Calculated properties

Q: What does r2SCAN-D4//ωB97X-D3(BJ) give for the gas-phase dissociation SiH2BrI → SiH2I + Br (remark: not checked against measurements)?
A: The 0 K bond dissociation energy is 3.78 eV.

Task: estimate the ωB97M-V//ωB97X-D3(BJ) result for the gas-phase dissociation SiMe3(nPr) → SiMe3 + nPr (remark: not checked against measurements).
Answer: 0 K bond dissociation energy 3.87 eV

Q: What does ωB97M-V//ωB97X-D3(BJ) give for gas-phase CHF2CHF2 fragmenting into CHF2CF2 and atomic hydrogen (parent molecule: 1,1,2,2-tetrafluoroethane) (remark: not checked against measurements)?
A: The 0 K bond dissociation energy is 4.38 eV.

Task: estimate the ωB97M-V//ωB97X-D3(BJ) result for the gas-phase dissociation ZrMe4 → ZrMe3 + CH3 (remark: not checked against measurements).
Answer: 0 K bond dissociation energy 3.23 eV

Q: What does ωB97M-V//ωB97X-D3(BJ) give for gas-phase GaH2Cl fragmenting into GaHCl and atomic hydrogen (remark: not checked against measurements)?
A: The 0 K bond dissociation energy is 3.31 eV.

Q: What does PBE0-D3(BJ)//ωB97X-D3(BJ) give for gas-phase ReO(OH) fragmenting into Re(OH) and atomic oxygen (remark: not checked against measurements)?
A: The 0 K bond dissociation energy is 6.65 eV.

Q: What does ωB97M-V//ωB97X-D3(BJ) give for the gas-phase dissociation GaCl(OiPr) → GaCl + OiPr (remark: not checked against measurements)?
A: The 0 K bond dissociation energy is 1.45 eV.

Q: What does B2GP-PLYP-D3(BJ)//ωB97X-D3(BJ) give for the gas-phase dissociation SnF4(NCMe) → SnF3(NCMe) + F (NCMe: acetonitrile) (remark: not checked against measurements)?
A: The 0 K bond dissociation energy is 4.77 eV.

Task: estimate the CCSD(T)//ωB97X-D3(BJ) result for gas-phase IrO2Cl fragmenting into IrOCl and atomic oxygen (remark: not checked against measurements; some of this molecule's thresholds have a large triples correction; spin-contaminated).
Answer: 0 K bond dissociation energy 4.84 eV

Task: estimate the ωB97M-V//ωB97X-D3(BJ) result for gas-phase SnHI fragmenting into SnI and atomic hydrogen (remark: not checked against measurements).
Answer: 0 K bond dissociation energy 2.47 eV

Q: What does r2SCAN-D4//ωB97X-D3(BJ) give for the gas-phase dissociation c-C4H7F → C4H6F (SMILES F[C]1CCC1) + H (parent molecule: fluorocyclobutane) (remark: not checked against measurements)?
A: The 0 K bond dissociation energy is 3.96 eV.

Q: What does B2GP-PLYP-D3(BJ)//ωB97X-D3(BJ) give for the gas-phase dissociation HCN → CH + N (parent molecule: hydrogen cyanide) (remark: not checked against measurements)?
A: The 0 K bond dissociation energy is 9.61 eV.

Task: estimate the ωB97M-V//ωB97X-D3(BJ) result for gas-phase CuCl(PF3) fragmenting into Cu(PF3) and atomic chlorine (remark: not checked against measurements).
Answer: 0 K bond dissociation energy 4.99 eV

Task: estimate the CCSD(T)//ωB97X-D3(BJ) result for the gas-phase dissociation HfH2F → HfH2 + F (remark: not checked against measurements; a structure keeps a stray imaginary mode).
Answer: 0 K bond dissociation energy 7.05 eV

Task: estimate the PBE0-D3(BJ)//ωB97X-D3(BJ) result for gas-phase SnF(NH2) fragmenting into Sn(NH2) and atomic fluorine (remark: not checked against measurements).
Answer: 0 K bond dissociation energy 5.10 eV

Task: estimate the CCSD(T)//ωB97X-D3(BJ) result for the gas-phase dissociation CHCl=CHCl → CHClCH + Cl (parent molecule: (Z)-1,2-dichloroethylene) (remark: not checked against measurements).
Answer: 0 K bond dissociation energy 3.98 eV

Task: estimate the ωB97M-V//ωB97X-D3(BJ) result for gas-phase WO2F fragmenting into WO2 and atomic fluorine (remark: not checked against measurements; spin-contaminated).
Answer: 0 K bond dissociation energy 6.25 eV

Task: estimate the r2SCAN-D4//ωB97X-D3(BJ) result for the gas-phase dissociation Ta(OMe)4 → Ta(OMe)3 + OCH3 (remark: not checked against measurements).
Answer: 0 K bond dissociation energy 3.95 eV

Task: estimate the PBE0-D3(BJ)//ωB97X-D3(BJ) result for the Fe(O2CH) + O2CH dissociation channel of the isolated Fe(O2CH)2 molecule (remark: not checked against measurements; a ground state's spin is unsure).
Answer: 0 K bond dissociation energy 4.76 eV

Task: estimate the B2GP-PLYP-D3(BJ)//ωB97X-D3(BJ) result for gas-phase AsOI fragmenting into AsI and atomic oxygen (remark: not checked against measurements).
Answer: 0 K bond dissociation energy 5.01 eV

Q: What does r2SCAN-D4//ωB97X-D3(BJ) give for the gas-phase dissociation C2F5 → CF3CF + F (parent molecule: pentafluoroethyl radical) (remark: not checked against measurements)?
A: The 0 K bond dissociation energy is 5.14 eV.

Q: What does ωB97M-V//ωB97X-D3(BJ) give for gas-phase CoOBr fragmenting into CoBr and atomic oxygen (remark: not checked against measurements; unsure, as CCSD(T) disagrees)?
A: The 0 K bond dissociation energy is 3.79 eV.

Task: estimate the B2GP-PLYP-D3(BJ)//ωB97X-D3(BJ) result for the gas-phase dissociation Pd(allyl)(OH) → Pd(allyl) + OH (remark: not checked against measurements).
Answer: 0 K bond dissociation energy 3.51 eV

Q: What does CCSD(T)//ωB97X-D3(BJ) give for the gas-phase dissociation RuMeF3 → RuF3 + CH3 (remark: not checked against measurements; a ground state's spin is unsure)?
A: The 0 K bond dissociation energy is 2.09 eV.

Q: What does ωB97M-V//ωB97X-D3(BJ) give for homolytic cleavage of the Ba–I bond in gaseous BaI (remark: not checked against measurements; the neutral has a lower form)?
A: The 0 K bond dissociation energy is 3.05 eV.

Task: estimate the B2GP-PLYP-D3(BJ)//ωB97X-D3(BJ) result for the gas-phase dissociation SO2F2 → SOF2 + O (remark: not checked against measurements).
Answer: 0 K bond dissociation energy 4.06 eV

Q: What does ωB97M-V//ωB97X-D3(BJ) give for the gas-phase dissociation SnH3(CF3) → SnH3 + CF3 (remark: not checked against measurements)?
A: The 0 K bond dissociation energy is 2.90 eV.

Task: estimate the r2SCAN-D4//ωB97X-D3(BJ) result for the gas-phase dissociation InCl3(thf) → InCl3 + THF (thf: tetrahydrofuran) (remark: not checked against measurements).
Answer: 0 K bond dissociation energy 1.17 eV

Q: What does ωB97M-V//ωB97X-D3(BJ) give for the gas-phase dissociation GaClI2 → GaClI + I (remark: not checked against measurements)?
A: The 0 K bond dissociation energy is 2.73 eV.

Task: estimate the ωB97M-V//ωB97X-D3(BJ) result for homolytic cleavage of the Zr–S bond in gaseous ZrS (remark: not checked against measurements; a ground state's spin is unsure; spin-contaminated; an atom's spin-orbit lowering may be too small).
Answer: 0 K bond dissociation energy 5.45 eV

Q: What does PBE0-D3(BJ)//ωB97X-D3(BJ) give for gas-phase AlH2(NH2) fragmenting into AlH(NH2) and atomic hydrogen (remark: not checked against measurements)?
A: The 0 K bond dissociation energy is 3.44 eV.

Task: estimate the B2GP-PLYP-D3(BJ)//ωB97X-D3(BJ) result for the gas-phase dissociation B(NMe2)2 → B(NMe2) + NMe2 (remark: not checked against measurements).
Answer: 0 K bond dissociation energy 3.34 eV